DFT results

| Formula | Symmetry | Case | Method | Result | expt. |
|---|---|---|---|---|---|
| tetragonal Ni4Pd2In2N | I4/mmm | - | DFT-r2SCAN | density ρ 9.82 g/cm^3; energy relative to competing phases 54 meV atom⁻¹; cohesive energy 4.26 eV per atom; D(E_F) 0.46 per eV per atom | - |
| tetragonal BaZr4Tc3Bi | P4/nmm | - | DFT-PBEsol | shear modulus of elasticity 35 GPa; elastic modulus (E) 89 GPa | - |
| tetragonal Ba2Zr3Ir7Pt2Al5 | P4mm | - | DFT-r2SCAN | net spin moment 0.00 μB per atom | - |
| cubic Y6Al2N | Fm-3m | - | r2SCAN+rVV10 | bulk modulus B_0 66 GPa | - |
| rhombohedral K3Hf4Ti8N16 | R3m | - | DFT-r2SCAN | net spin moment 0.00 μB per atom | - |
| triclinic AgSc15O15(SeO3)7(SeO4) | P1 | - | DFT-HSE06 | calculated band gap including spin-orbit coupling 3.27 eV | - |
| tetragonal Rb2ScAl9C2Se12(100) slab | P-4m2 | - | DFT-r2SCAN | specific surface energy 0.68 J m⁻² | - |
| cubic Cu5Ga3Te6I2 | I-43m | - | r2SCAN+rVV10 | density ρ 5.97 g/cm^3; energy relative to competing phases 12 meV atom⁻¹; cohesive energy 3.27 eV per atom | - |
| tetragonal Cs2(N3)I(112) slab | P4/mbm | - | r2SCAN+rVV10 | IP 4.98 eV | - |
| monoclinic Lu7GeNb7WO32 | P2 | - | DFT-r2SCAN | density ρ 7.65 g/cm^3; energy relative to competing phases 30 meV atom⁻¹; cohesive energy 6.93 eV per atom | - |
| CsY6Ni3Si3Cl6 | P-62m | - | r2SCAN+rVV10 | mean atomic volume 26.4 Å^3/atom | - |
| HfRe | Fd-3m | (311) surface | DFT-PBEsol | specific surface energy 2.53 J m⁻² | - |
| rhombohedral Pd2AuSe6 | R-3 | - | r2SCAN+rVV10 | density ρ 8.11 g/cm^3; energy relative to competing phases 43 meV atom⁻¹; cohesive energy 3.39 eV per atom; D(E_F) 0.47 per eV per atom | - |
| tetragonal LaAc2V2N6 | I4/mmm | - | DFT-r2SCAN | bulk modulus B_0 152 GPa | - |
| B2 ruthenium aluminide(110) slab | - | slab: large | DFT-r2SCAN | carbon adsorption energy calculated with the r²SCAN functional 1.33 eV; oxygen adsorption energy calculated with the r²SCAN functional -0.77 eV; E_ads(C) − E_ads(O) (r2SCAN) 2.10 eV | - |
| tetragonal Th2N2Te | I4/mmm | - | DFT-HSE06 | calculated electronic band gap 2.37 eV | - |
| monoclinic LaCuOI2 | P2_1/m | - | DFT-r2SCAN | mean atomic volume 27.9 Å^3/atom | - |
| monoclinic K2Na2Bi2Si2O7(CO3)2 | C2 | - | r2SCAN+rVV10 | density ρ 4.46 g/cm^3; energy relative to competing phases 32 meV atom⁻¹; cohesive energy 5.19 eV per atom | - |
| rhombohedral Ba4V2O8Te | R-3m | - | G0W0 from r2SCAN (with r2SCAN's spin-orbit coupling added) | calculated smallest direct gap from G0W0 with spin-orbit coupling 3.77 eV; calculated ΔE_g (direct minus fundamental, SOC-corrected G0W0) 0.00 eV | - |
| trigonal Ta2Ru4SnGe(01-12) slab | P-3m1 | - | RPBE | DFT (RPBE) adsorption energy for O* -0.97 eV | - |
| Pb7EuTh8Cl48 | P-3 | - | r2SCAN+rVV10 | mean atomic volume 31.1 Å^3/atom | - |
| TaBO4 | I41/amd | - | DFT-r2SCAN | density ρ 8.00 g/cm^3; cohesive energy 7.18 eV per atom | density = 7.86 g/cm³ (behierite) |
| orthorhombic TlInTeO6(100) slab | Cmmm | - | r2SCAN+rVV10 | specific surface energy 1.25 J m⁻² | - |
| orthorhombic LuAcS3 | Cmcm | - | r2SCAN+rVV10 | density ρ 6.76 g/cm^3; energy relative to competing phases 10 meV atom⁻¹; cohesive energy 6.02 eV per atom | - |